In1 Mn2 [Cmcm] | r²SCAN (remark: not the ground state; doubtful: it relaxed to a cell whose proportions differ from the given one's by over 8%) | net magnetic moment μ 2.51 μB/atom
C6 F15 P1 [R3̄], under an applied pressure of 3 GPa | HSE06+D3 | calculated band gap E_g 6.23 eV
Cr2 Cu1 Pd1 [P4/mmm] | GGA-PBEsol | formation enthalpy 0.18 eV/atom
Cd1 Cl6 Cs1 In1 [P312] | MS1 | effective mass of electrons 0.76 mₑ
C₇H₈N₄S [P2₁], under an applied pressure of 1 GPa | TASK | calculated minimum direct band gap 3.256 eV
Ga3 Pt5 [Pbam], uniaxial strain ∥ [001]: -3% | rMS-RPBEl | N(E) within ~0.4 eV of E_F 0.279 states/eV per atom
Au4 Ca5 Ga1 [P4/mmm], cell parameters taken from Ca₅Au₄Mg | HSE | calculated band gap E_g 0.00 eV
O1 Sc3 [P6₃22] | SCAN (remark: doubtful: it includes the strain energy of another functional's geometry) | formation enthalpy -1.60 eV/atom